Computed values

| formula | case | method | remark | O 1s binding energy shift without final-state effects, relative to the O average in the defect-free film [eV] | initial-state O 1s core-level binding energy shift relative to the same atom in the defect-free structure [eV] |
|---|---|---|---|---|---|
| glassy InGaZnO4 | O atom (bonded to 2 In and 1 Ga; 3.67 Å from the defect) at an O vacancy (charge 0; the missing O was bonded to 2 In and 1 Zn; nearest metals In at 1.7 Å, In at 2.0 Å, Zn at 2.6 Å, Ga at 3.4 Å and Ga at 3.7 Å) | r2SCAN meta-GGA | not checked against measurements; a learned potential made the glass; with the core hole its sign may differ | -0.13 | -0.12 |